Calculated properties

- a-InGaZnO4 (cooling rate 3 K/ps), Zn atom (with a share of the trapped electrons; neighbours O at 1.95, 1.95 and 2.04 Å; nearest metal Zn at 2.51 Å; 1.44 Å from the defect) at an O vacancy (charge 0; the missing O was bonded to 1 In, 1 Ga and 2 Zn; nearest metals Zn at 1.4 Å, Zn at 1.7 Å, In at 2.3 Å, Ga at 2.7 Å and Ga at 3.1 Å): LAK on r²SCAN geometries (remark: such values missed their lab check; a learned potential made the glass; includes a lasting rearrangement of the glass) zinc-67 quadrupolar coupling C_Q 18.2 MHz, quadrupolar asymmetry parameter ηQ 0.60